First-principles data

Calculations on Ba- and Ta-codoped o-Hf0.5Zr0.5O2 (Pca2₁), Ba at 3.12% and Ta at 6.25% of the cation sublattice (σ = 0, single SQS configuration, Zr15Hf14Ta2BaO64) with GGA-PBEsol (remark: not checked against measurements) yield a Hill average of the bulk modulus, K_H of 200 GPa and a shear modulus G (VRH) of 101 GPa.

With r2SCAN+rVV10, we obtain for polar orthorhombic (Pca21) HfO2 with Gd on 12.5% of the cation sites and F on 6.25% of the anion sites (stress-free, one quasi-random Hf28Gd4O60F4 cell) (remark: not checked against measurements) a Hill average of the bulk modulus, K_H of 218 GPa and a shear modulus G (VRH) of 107 GPa.

With r2SCAN+rVV10, we obtain for Al,Gd-codoped polar orthorhombic (Pca2_1) HfO2 with Al on 6.25% and Gd on 6.25% of the cation sites and compensating vacancies on 3.12% of the O sites (σ = 0, single SQS configuration, Hf28Al2Gd2O62) (remark: not checked against measurements; the polar phase is strongly distorted; uncertain, as one strain is very soft) a Hill average of the bulk modulus, K_H of 182 GPa and a shear modulus G (VRH) of 60 GPa.

With HSE, we obtain for polar orthorhombic (Pca21) HfO2 with Na on 6.25% of the cation sites and compensating vacancies on 4.69% of the O sites (stress-free, one quasi-random Hf30Na2O61 cell) (remark: not checked against measurements; the polar phase is strongly distorted) a Hill average of the bulk modulus, K_H of 192 GPa and a shear modulus G (VRH) of 89 GPa.

With LDA, we obtain for polar orthorhombic Hf0.5Zr0.5O2 doped with 3.12% Sr (cation-site basis) with both compensating (1.56%) and uncompensated (1.56%) vacancies on the O sites (σ = 0, single SQS configuration, Zr16Hf15SrO62) (remark: not checked against measurements) a Hill average of the bulk modulus, K_H of 225 GPa and a shear modulus G (VRH) of 104 GPa.

Calculations on Hf0.25Zr0.75O2 (Pca2₁) doped with Ti at 3.12% of the cation sublattice (σ = 0, single SQS configuration, Zr24Hf7TiO64) with LDA (remark: not checked against measurements) yield a Hill average of the bulk modulus, K_H of 223 GPa and a shear modulus G (VRH) of 111 GPa.

Calculations on polar orthorhombic (Pca21) ZrO2 with Y on 6.25% of the cation sites and V on 6.25% of the cation sites (stress-free, one quasi-random Zr28Y2V2O64 cell) with r²SCAN (remark: not checked against measurements; the polar phase is strongly distorted; uncertain, as one strain is very soft) yield a Hill average of the bulk modulus, K_H of 177 GPa and a shear modulus G (VRH) of 68 GPa.

With GGA-PBEsol, we obtain for polar orthorhombic (Pca21) Hf0.5Zr0.5O2 with Ag on 6.25% of the cation sites and compensating vacancies on 4.69% of the O sites (σ = 0, single SQS configuration, Hf15Zr15Ag2O61) (remark: not checked against measurements) a Hill average of the bulk modulus, K_H of 189 GPa and a shear modulus G (VRH) of 80 GPa.

Calculations on Sc-P co-doped m-HfO2 (P21/c), 6.25 cat% Sc and 6.25 cat% P (σ = 0, single SQS configuration, Hf28Sc2P2O64) with r2SCAN+rVV10 (remark: not checked against measurements) yield a Hill average of the bulk modulus, K_H of 193 GPa and a shear modulus G (VRH) of 87 GPa.

Calculations on polar orthorhombic (Pca21) HfO2 with Ho on 18.8% of the cation sites and compensating vacancies on 4.69% of the O sites (σ = 0, single SQS configuration, Hf26Ho6O61) with r²SCAN (remark: not checked against measurements; the polar phase is strongly distorted) yield a Hill average of the bulk modulus, K_H of 207 GPa and a shear modulus G (VRH) of 90 GPa.

Calculations on polar orthorhombic (Pca21) ZrO2 with Eu on 12.5% of the cation sites and compensating vacancies on 3.12% of the O sites (σ = 0, single SQS configuration, Zr28Eu4O62) with r²SCAN (remark: not checked against measurements; a more distorted form of the stress-free polar phase is lower) yield a Hill average of the bulk modulus, K_H of 198 GPa and a shear modulus G (VRH) of 86 GPa.

Calculations on vacancy-compensated C-doped Hf0.5Zr0.5O2 (monoclinic, P21/c) with 1.56% C on anion sites and 1.56% vacancies on O sites (σ = 0, single SQS configuration, Hf16Zr16CO62) with r2SCAN+rVV10 (remark: not checked against measurements) yield a Hill average of the bulk modulus, K_H of 200 GPa and a shear modulus G (VRH) of 97 GPa.

Calculations on Ca- and Ta-codoped o-HfO2 (Pca2₁), Ca at 3.12% and Ta at 6.25% of the cation sublattice (σ = 0, single SQS configuration, Hf29Ta2CaO64) with r2SCAN+rVV10 (remark: not checked against measurements) yield a Hill average of the bulk modulus, K_H of 223 GPa and a shear modulus G (VRH) of 118 GPa.

With GGA-PBEsol, we obtain for polar Pca2₁ HfO2 with cation-site V and anion-site N fractions of 12.5% and 6.25% respectively (σ = 0, single SQS configuration, Hf28V4O60N4) (remark: not checked against measurements) a Hill average of the bulk modulus, K_H of 176 GPa and a shear modulus G (VRH) of 81 GPa.

With LDA, we obtain for La,Si-codoped polar orthorhombic (Pca2_1) HfO2 with La on 12.5% and Si on 6.25% of the cation sites and compensating vacancies on 3.12% of the O sites (σ = 0, single SQS configuration, Hf26La4Si2O62) (remark: not checked against measurements) a Hill average of the bulk modulus, K_H of 193 GPa and a shear modulus G (VRH) of 66 GPa.

Calculations on P42/nmc tetragonal Hf0.5Zr0.5O2, Ho on 12.5% of cation sites, compensating O vacancies on 3.12% of O sites (σ = 0, single SQS configuration, Hf14Zr14Ho4O62) with r2SCAN+rVV10 (remark: not checked against measurements) yield a Hill average of the bulk modulus, K_H of 194 GPa and a shear modulus G (VRH) of 69 GPa.

With HSE, we obtain for La- and W-codoped o-Hf0.5Zr0.5O2 (Pca2₁), La at 6.25% and W at 3.12% of the cation sublattice (σ = 0, single SQS configuration, Zr15Hf14La2WO64) (remark: not checked against measurements) a Hill average of the bulk modulus, K_H of 157 GPa and a shear modulus G (VRH) of 93 GPa.

With r2SCAN+rVV10, we obtain for Ca- and W-codoped o-ZrO2 (Pca2₁), Ca at 3.12% and W at 3.12% of the cation sublattice (σ = 0, single SQS configuration, Zr30CaWO64) (remark: not checked against measurements) a Hill average of the bulk modulus, K_H of 198 GPa and a shear modulus G (VRH) of 104 GPa.

With r2SCAN+rVV10, we obtain for P42/nmc tetragonal Hf0.25Zr0.75O2, Sc on 12.5% of cation sites, compensating O vacancies on 3.12% of O sites (σ = 0, single SQS configuration, Zr21Hf7Sc4O62) (remark: not checked against measurements) a Hill average of the bulk modulus, K_H of 189 GPa and a shear modulus G (VRH) of 73 GPa.